First-principles data

With r2SCAN, we obtain for ThAu2Si2(001) surface (space group I4/mmm, No. 139) (terminated by half a layer of Au over Si) a surface energy σ of 1.11 J/m^2.

With r2SCAN, we obtain for ErMn4Al8(110) surface (space group I4/mmm, No. 139) (terminated by half a layer of Mn over 2 Al) a surface energy σ of 1.79 J/m^2.

With r2SCAN, we obtain for the (131) surface of MgPd5 (space group Cmmm) (ending in MgPd5 over MgPd5) a surface energy σ of 1.46 J/m^2.

With r2SCAN, we obtain for cesium-I(211) surface (terminated by Cs over Cs) a surface energy σ of 0.08 J/m^2.

Calculations on the (1-11) surface of C20H24N2O14Rb2 (space group P-1) (ending in H (out of HO2) over O (out of HO), half a plane of H, HO, H (out of HO), 2 O (out of HO2) and H) with r²SCAN+rVV10 yield a surface energy σ of 0.24 J/m^2.

With r2SCAN, we obtain for La2NbO5(101) surface (space group I4/m, No. 87) (terminated by O over La) a surface energy σ of 0.63 J/m^2.

With r2SCAN, we obtain for LuNi2Si2(101) surface (space group I4/mmm, No. 139) (terminated by half a layer of Lu over Ni) a surface energy σ of 2.01 J/m^2.

Calculations on Sc2CrC3(131) surface (space group Pbam, No. 55) (terminated by C over CrC2) with r2SCAN yield a surface energy σ of 1.86 J/m^2.

Calculations on the (100) surface of LaPdCd2 (space group Cmcm) (ending in LaPdCd2 over LaPdCd2) with r2SCAN yield a surface energy σ of 1.08 J/m^2.

Calculations on SrPdPt(001) surface (space group Imma, No. 74) (terminated by half a layer of Pd over Sr) with r2SCAN yield a surface energy σ of 1.16 J/m^2.

With r2SCAN, we obtain for the (010) surface of Ca3La2Si4 (space group P21/c) (ending in CaLa over Si) a surface energy σ of 1.11 J/m^2.

Calculations on MgHgS2(010) surface (space group Cm, No. 8) (terminated by MgHgS2 over MgHgS2) with r2SCAN yield a surface energy σ of 0.41 J/m^2.

Calculations on Pd5Ge(001) surface (space group C2/m, No. 12) (terminated by half a layer of Pd over Pd) with r2SCAN yield a surface energy σ of 1.57 J/m^2.

With r2SCAN, we obtain for U3Ni4Si4(011) surface (space group Immm, No. 71) (terminated by half a layer of U over Ni and Si) a surface energy σ of 1.80 J/m^2.

With r2SCAN, we obtain for CeRh2P2(100) surface (space group P4/nmm, No. 129) (terminated by CeRh2P2 over CeRh2P2) a surface energy σ of 1.11 J/m^2.

With r2SCAN, we obtain for Ag2CrO2(10-10) surface (space group P-3m1, No. 164) (terminated by AgO over Cr) a surface energy σ of 1.18 J/m^2.